Calculated properties

[r²SCAN] B4 C4 Nb7 in Immm: hyperbolic window width ΔE = 0.00 eV, metric chroma (C*) = 3, lightness in CIE L*a*b* colour space = 80.2, a* (+ red, − green) = -2, colour coordinate b* = 3, minimum plasma energy over polarizations = 1.91 eV
[Boltzmann equation in r2SCAN+U, with Ca's mass set to 87.6] Ca3 Mo2 O7 in Cc, temperature: 300, mass of: Ca, mass: 87.6: mean relative phonon linewidth at room temperature (BTE, r2SCAN+U, one element's mass changed) = 2.23 %, relative coherence contribution to the lattice thermal conductivity at room temperature (BTE, r2SCAN+U, mass of one element modified) = 11.74 %, 4ph share of the total scattering rate of heat-carrying phonons at room temperature (r2SCAN+U phonon BTE, mass substitution on one element) = 5.0 %, mean free path Λ50 at which the normalised cumulative κ_lat reaches 0.5 (r²SCAN+U BTE, one element's mass modified, T = 300 K) = 61.4 nm
[r²SCAN] Ag5 Pd1(131) slab in Cmmm: electron work function = 4.50 eV
[r²SCAN] Co1 Hf2 In1 in P4/mmm: D_calc = 11.78 g cm⁻³, energy relative to competing phases = 79 meV/atom, cohesion energy = 5.23 eV atom⁻¹, Fermi-level density of states = 0.63 per eV per atom
[r2SCAN+U] double perovskite Sr2CoTeO6: lowest optical phonon frequency = 71 1/cm
[HSE06] As1 Se2 Te1 in P1: theoretical energy gap = 1.69 eV
[r²SCAN] MnH6C2P2O6 in P-1 (remark: the magnetic order is undecided): maximum atomic magnetic moment μ_max = 4.19 Bohr magnetons, magnetic polarization J = 0.36 T, energy by which FM order is favored over the best competing order = -1 meV per magnetic atom
[r²SCAN] Ba1 Ge1 Se4 Zn1 in Ama2: formation energy from the elements = -1.12 eV atom⁻¹